Task: estimate the r2SCAN+rVV10 result for a free-standing (112) film of 3 cation layers cut from tetragonal (P42/nmc) HfO2 (indexed on a 3.6 × 3.6 × 5.2 Å cell, bare, held to its symmetry) (remark: not checked against measurements; keeps its phase only while its symmetry is held).
Answer: mean bond length in cation layer 1 (counted from the surface, mean of both faces) 2.044 Å and mean bond length in cation layer 2 (counted from the surface, mean of both faces) 2.029 Å

Q: What does r2SCAN+rVV10 give for CF2 adsorbed on a bare GaAs(110) slab (coverage 0.74 per nm², intact) (remark: a bond of the surface opens)?
A: The net Bader charge on the adsorbate is -0.73 e and the vacuum level shift on adsorption is 0.25 eV.

Task: estimate the r2SCAN ΔSCF on r2SCAN+rVV10 geometries result for a surface Co atom (bonded to 9 Co, and to Cl and Mo of the adsorbate; 0.1 Å above the adsorbate-free surface's top heavy atom) beside the adsorbed product of the step MoCl4* → MoCl3* + Cl* (earlier: MoCl5 dissociates at its bond to Cl) on adsorbate-free Co (0001) facet (coverage 1.19 per nm²) (remark: its lab check passed, but had no case like this; the product may have lower forms; about the mean of a spin-split line).
Answer: core-level Co 2p3/2 binding-energy shift (relative to the substrate's own line) -0.13 eV, initial-state part of the Co 2p3/2 shift (relative to the substrate's own line) -0.11 eV and final-state (screening) part of the Co 2p3/2 shift (relative to the substrate's own line) -0.02 eV

Task: estimate the r²SCAN result for an O atom (bonded to 4 In; 2.53 Å from the defect) at interstitial H (charge -1; as a hydroxyl; nearest metals In at 2.6 Å, In at 2.7 Å, In at 2.7 Å, In at 3.2 Å and In at 3.2 Å) in amorphous In2O3 (remark: not checked against measurements; a learned potential made the glass; it may ionize in a larger cell; metals trap two of the electrons, and in HSE06 such forms are almost never as stable as charge +1; includes a lasting rearrangement of the glass; without the cell's charged background, about 0.2 eV higher per unit of positive charge; with the core hole its sign may differ).
Answer: initial-state O 1s binding-energy shift (relative to its element's mean in the defect-free film) 0.42 eV and initial-state O 1s binding-energy shift (relative to the same atom without the defect) 0.63 eV

Task: estimate the GGA-PBEsol result for a (001) superlattice of perovskite SrTiO3 and SrSnO3 (1 and 1 cation planes in turn, stress-free, space group P1, pseudocubic axes a ≤ b) (remark: not checked against measurements; functionals disagree on how polar it is; its symmetry isn't settled; omits the quantum motion that keeps real SrTiO3 non-polar).
Answer: mean polar displacement of Ti along a 0.075 Å, mean polar displacement of Ti along b 0.067 Å and mean polar displacement of Ti along c 0.003 Å

Task: estimate the PBE0-D3(BJ)/SMD//B3LYP-D4 result for Zr(OH)3–OZr(OH)3 + H2O (aqueous Zr–O cleavage, ZrO2 cluster model) (3 further explicit waters, in pure water, hydrolysis) (remark: this method missed its lab check; includes the metal's uptake of water; the metal may hold too few waters; forms with a further bridge, which can be much lower, were left out).
Answer: Gibbs energy of the reactant complex relative to the separated reactants (25 °C) -44.3 kJ/mol, Gibbs energy of the transition state relative to the separated reactants (Zr-O breaks, 25 °C) -0.5 kJ/mol and Gibbs energy of the product complex relative to the separated reactants (25 °C) -5.8 kJ/mol

Q: What does a mean-field microkinetic model on r2SCAN+rVV10//rev-vdW-DF2 (worse than guessing on published processes) give for thermal Ir ALD on Ir(111) using (MeCp)Ir(COD) followed by (CH3)2NNH2 (doses: 10 Pa for 2 s then 100 Pa for 10 s, with 5 s purges, cod: 1,5-cyclooctadiene) (remark: this model missed its lab check; the model has no sink for the precursor's carbon, so any that stays limits growth; no growth of Ir, with solid C favoured; that may be false, as this functional puts deposition too far uphill; not yet steady)?
A: The net Ir growth per cycle (300 °C) is 0.012 atoms/nm².

Q: What does RPBE//rev-vdW-DF2 give for CH3CH2CH2CH/Ru(10-15) (remark: the same calculation in rev-vdW-DF2 missed its lab check)?
A: The formation energy (against CH4(g) and H2(g)) is 3.38 eV.

Task: estimate the HSE06 on r2SCAN geometries result for an O atom (bonded to 1 In, 2 Ga and 1 Zn at 1.88 to 2.27 Å) in amorphous InGaZnO4 of low density (4.75 g/cm³) (defect-free, quenched sample 5) (remark: such values missed their lab check; a learned potential made the glass).
Answer: quadrupole coupling C_Q of ¹⁷O -3.24 MHz

Task: estimate the detailed balance with unit sticking on r2SCAN+rVV10//rev-vdW-DF2 result for CH3OH adsorbate on TaSi2(10-12), Si-terminated (remark: the same calculation in rev-vdW-DF2 missed its lab check on binding energies).
Answer: log10 of the desorption rate constant in s⁻¹ (200 °C) 9.9, log10 of the desorption rate constant in s⁻¹ (300 °C) 11.0 and log10 of the desorption rate constant in s⁻¹ (400 °C) 11.7

Task: estimate the r2SCAN+rVV10 result for HNMe2 adsorbed on 4H-SiC(0001), with one H on each top Si atom (coverage 1.02 per nm², intact) (remark: not checked against measurements).
Answer: adsorption energy (negative if bound) -0.25 eV

Task: estimate the HSE06 ΔSCF on r2SCAN+rVV10 geometries result for a surface Si atom (bonded to 4 O, and to S of the adsorbate; 1.5 Å below the adsorbate-free surface's top heavy atom) beside intact adsorbed BuSH on dried amorphous SiO2, with strained, exposed Si and 1.4 free OH per nm² (coverage 0.69 per nm²) (remark: its lab check passed, but had no case like this; one small patch, and a learned potential made the glass; the surface is metastable, as it has a lower form).
Answer: core-level Si 2p3/2 binding energy (from the vacuum level of the adsorbate-free surface, calibrated to one measured line) 109.34 eV and core-level Si 2p3/2 binding-energy shift (relative to the substrate's own line) 0.49 eV

Task: estimate the LAK on r2SCAN geometries result for a Zn atom (bonded to 4 O; 3.39 Å from the defect) at an O vacancy holding one H (charge -1; as H on metal; the missing O was bonded to 2 In and 1 Ga; nearest metals In at 1.4 Å, In at 1.8 Å, Ga at 2.3 Å, Zn at 3.4 Å and Zn at 3.4 Å) in amorphous InGaZnO_x (In/Ga/Zn molar ratio 1/3/2) (remark: such values missed their lab check; a learned potential made the glass; metals trap two of the electrons, and in HSE06 such forms are almost never as stable as charge +1).
Answer: quadrupole coupling C_Q of ⁶⁷Zn 32.4 MHz

Q: What does ωB97X-D3(BJ) give for an intermediate of the gas-phase ligand exchange Ir(acac)(CO)2 + Si2H6 → IrH(CO)2 + CH3C(O)CHC(CH3)OSiH2SiH3 (singlet, whose only reacting bonds are the old Ir-O and the new Ir-H; acac: acetylacetonate)?
A: The Ir-O distance (bond that the reaction breaks) is 2.07 Å, the Ir-O Mayer bond order (bond that the reaction breaks) is 0.72, the Si-H distance (bond that the reaction breaks) is 2.68 Å, the Si-H Mayer bond order (bond that the reaction breaks) is 0.07, the Ir-H distance (bond that the reaction forms) is 1.61 Å and the Ir-H Mayer bond order (bond that the reaction forms) is 0.83.

Task: estimate the r²SCAN result for cobalt at the silicon position (Co_Si) in nickel monosilicide [Pnma].
Answer: relaxation volume (192-site supercell) -0.4 Å³, distance from the defect atom to the nearest Ni atom 2.39 Å, displacement of the Co defect atom from the center of its site 0.17 Å, Bader charge of the Co defect atom 0.27 e and local magnetic moment of the Co defect atom along the cell's 1.87 μB

Q: What does GGA-PBEsol give for HfO2:La (Pca2₁, 6.25% cation-site substitution, 1.56% of O sites vacant for charge balance) ((001) film at +2% biaxial strain, one quasi-random Hf30La2O63 cell, single domain, axis 1 the long one and 3 along the polarization as counted from fluorite) (remark: not checked against measurements)?
A: The piezoelectric constant e33 is -2.06 C/m², the piezoelectric constant e31 is -3.07 C/m², the piezoelectric constant e32 is -1.91 C/m², the piezoelectric constant e15 is -0.71 C/m² and the piezoelectric constant e24 is 0.37 C/m².

Task: estimate the scalar-relativistic r2SCAN result for the Be + Ta system (two neutral atoms in free space) (lowest electronic state found, the interaction energy over the bare nuclei's repulsion) (remark: not checked against measurements).
Answer: screening function (0.45 Å apart) 0.0686, screening function (0.5 Å apart) 0.0556 and screening function (0.6 Å apart) 0.0376

Q: What does rev-vdW-DF2 give for ruthenium aluminide(1 0 0) surface [Pm-3m] (outer planes as cut: Ru/Al/Ru/Al at depths of 0.0/1.5/3.0/4.5 Å) (remark: not checked against measurements)?
A: The work function is 4.6 eV.

Q: What does RPBE//rev-vdW-DF2 give for OH adsorbed on Rh(111) already carrying 6.0 CH3C adsorbates per square nanometre (1.01 nm² cell) (remark: the same calculation in rev-vdW-DF2 missed its lab check on clean surfaces)?
A: The formation energy (against H2O(g) and H2(g)) is 0.72 eV and the change in adsorption energy from the clean surface (positive if weaker) is 0.19 eV.

Q: What does CCSD(T)//ωB97X-D3(BJ) give for electron-impact ion-pair formation of Hf⁺ and H⁻ from gas-phase HfH (remark: not checked against measurements; includes a large, rough spin-orbit shift; an atom's spin-orbit lowering may be too small)?
A: The thermochemical threshold energy at 0 K is 8.51 eV.

Q: What does harmonic transition-state theory on r2SCAN+rVV10//rev-vdW-DF2 give for splitting of MoO(OH)Cl2* into co-products MoOCl2* and OH* on the (321) face of molybdenum (remark: the same calculation in rev-vdW-DF2 missed its lab check on barriers; further bonds break past the saddle)?
A: The log10 of the forward rate constant in s⁻¹ (200 °C) is 8.1, the log10 of the forward rate constant in s⁻¹ (300 °C) is 9.0, the log10 of the forward rate constant in s⁻¹ (400 °C) is 9.6 and the log10 of the backward rate constant in s⁻¹ (300 °C, per site at unit coverages) is 4.8.

Q: What does r²SCAN give for the nitrogen self-interstitial (N_i) in wurtzite aluminum nitride [P6_3mc] (charge -1, atom: N with 1 N at 1.51 Å and 4 Al at 1.75 to 2.03 Å, part of the defect)?
A: The Bader charge of N (ground state) is -1.64 e and the change in the Bader charge of N (from the perfect crystal) is 0.76 e.

Q: What does HSE give for Ge on Al's site in GaAl7N8 [Cm] (an ordered alloy, on the 4b site with 4 N neighbours at a mean 1.89 Å, with the pure elements as reservoirs) (remark: not checked against measurements)?
A: The formation energy with Fermi level in mid gap is 2.79 eV, the most stable charge with Fermi level in mid gap is 1 e and the formation energy with Fermi level at valence band top (charge +1) is 0.18 eV.

Q: What does r2SCAN-D4//ωB97X-D3(BJ) give for the reactant complex of the gas-phase abstraction Ru(EtCp)(dmpd) + CH3 → Ru(CH3C(CH2)CHC(CH2)CH2)(EtCp) + CH4 (doublet; dmpd: 2,4-dimethylpentadienyl) (remark: not checked against measurements)?
A: The enthalpy at 298 K relative to the separated reactants is -17.6 kJ/mol.